Calculated properties

crystal; space group; method; remark; E_form [eV/atom]
BiK2Li; No. 63; DFT (PBEsol); -; -0.43
Se8Si2TaY; No. 119; hybrid DFT (HSE06); doubtful: it includes the strain energy of another functional's geometry; -0.73
Al3Mg2O8Sc; No. 8; hybrid DFT (HSE06); -; -3.06
AlCuTe2; No. 6; PET-OMAD-S+D3(BJ) (machine-learned potential); doubtful; -0.20
OPtTi2Zr; No. 140; SevenNet-l3i5 (machine-learned potential); -; -1.45
ordered Mg0.25Cd0.5Zn0.25Se; No. 160; DFT (PBEsol); -; -0.74
PbSe5Zn4; No. 44; DFT (r2SCAN); -; -0.73
Lu3N3O4Si2; No. 119; DFT-LDA; doubtful: it includes the strain energy of another functional's geometry; -2.61
Bi2K2O2SSe; No. 99; DFT (r2SCAN); doubtful: it includes the strain energy of another functional's geometry; -0.89
ordered Hf0.5Zr1.5P; No. 107; AM05; -; -1.07
KNaPRb; No. 216; hybrid DFT (HSE06); -; -0.21
ordered Cs0.25Rb0.5K0.25H; No. 65; DFT (r2SCAN); -; -0.26